{"formula": "orthorhombic FePtPdNi", "sg": "Pmmm", "case": "+2.4% biaxial strain parallel to (010)", "xc": "PET-OMat-S (machine-learned potential)", "volume [Å³ per atom]": 13.9}